Simulation summary

r2SCAN predicts that Sr2ZnRuO6 [I4/m] has a site-projected magnetic moment of Ru of 1.08 μB.

r²SCAN+rVV10 predicts that CeOI [P4/nmm] has a site-projected magnetic moment of Ce of 0.94 μB.

r²SCAN+U predicts that CuMg30VO32 [P4/mmm] has a site-projected magnetic moment of Cu of -0.24 μB and a site-projected magnetic moment of V of 1.76 μB.

r2SCAN gives UCo6Ge6 [P6/mmm] a site-projected magnetic moment of U of 1.86 μB and a site-projected magnetic moment of Co of 0.09 μB.

r²SCAN+U gives Na5CoF8 [Cmmm] a site-projected magnetic moment of Co of 3.14 μB.

r2SCAN predicts that CeIr2Zn20 [Fd-3m] has a site-projected magnetic moment of Ce of 0.78 μB.

r²SCAN+rVV10 predicts that Rb2SrUS4 [P2/m] has a site-projected magnetic moment of U of 1.92 μB.

r2SCAN predicts that TaMo2Cr [F-43m] has a site-projected magnetic moment of Ta of -0.06 μB and a site-projected magnetic moment of Cr of 0.35 μB.

r2SCAN gives YMnAl3 [Pnma] a site-projected magnetic moment of Y of -0.04 μB and a site-projected magnetic moment of Mn of 3.04 μB.

r2SCAN gives Yb2MgReO6 [P21/c] a site-projected magnetic moment of Yb of -0.62 μB and a site-projected magnetic moment of Re of 1.08 μB.

r2SCAN gives Gd5Ru2 [C2/c] a site-projected magnetic moment of Ru of -0.41 μB.

r2SCAN gives Zr4MnCu3 [P4/mmm] a site-projected magnetic moment of Mn of 3.57 μB.